Computed values

r2SCAN ΔSCF on r2SCAN+rVV10 geometries gives a surface Hf atom (bonded to 4 F and 4 O; 2.2 Å below the adsorbate-free surface's top heavy atom) beside intact adsorbed SiH3(NiPr2) on fluorinated (-111) face of monoclinic-phase HfO2 carrying 18.3 fluorine atoms per square nanometer (at a coverage of 0.76/nm²) (remark: its lab check passed, but had no case like this; the surface is metastable, as it has a lower form; a bond of the surface opens; less sure, as electrons probably drifted into a level that the hole pulls down; less sure for a transition metal in a compound) a binding energy offset of the hafnium 4f7/2 photoemission peak from the substrate's own peak of 0.81 eV and a core-hole screening contribution to the Hf 4f7/2 BE shift relative to the substrate signal of 0.15 eV.